Within HSE06, GaPdRuZr(100) (I-4m2, no. 119) (4.2 Å film) is found to have a work function of 3.91 eV.
Ni2SeTe2(001) (P-1, no. 2) (9.9 Å film) was studied in PBEsol, where its work function equals 4.63 eV.
Within HSE06, the (10-10) surface of AgAl5 (P-3m1) (9.9 Å film) is found to have a work function of 4.07 eV.
Ni3Y2(110) (Cmce, no. 64) (8.8 Å film) was studied in r²SCAN, where its work function equals 3.36 eV.
A (001) slab of PdSr2 (about 10 Å thick, with La for the outermost Sr) was studied in PBEsol+SOC, where its work function equals 2.56 eV.
Within r²SCAN, InNi2PdSb(11-20) (P3m1, no. 156) (4.2 Å film) is found to have a work function of 4.46 eV.
Within GAM, a (110) slab of GaZnSc2 (about 9 Å thick, with Au for the outermost Ga) is found to have a work function of 3.80 eV.
Within PBEsol, the (11-20) surface of Ti4InGeN2 (P-6m2) (4.5 Å film) is found to have a work function of 3.54 eV.